compound	space group	method	result
SrMgPtGa2	Imm2, orthorhombic	r2SCAN	bare Drude plasma energy 5.08 eV; minimum unscreened ħω_p over polarizations 4.50 eV; lowest volume plasmon energy Ep 12.12 eV; Q_LSP (−ε′/ε″) at 633 nm 0.39; solar absorptance αs (opaque) 36 %; T_lum (film thickness 10 nm) 27 %
Y4Ni3C5	C2/m, monoclinic	r2SCAN	bare Drude plasma energy 2.30 eV; minimum unscreened ħω_p over polarizations 1.59 eV; lowest volume plasmon energy Ep 14.14 eV; solar absorptance αs (opaque) 51 %; T_lum (film thickness 10 nm) 42 %; hyperbolic bandwidth 0.00 eV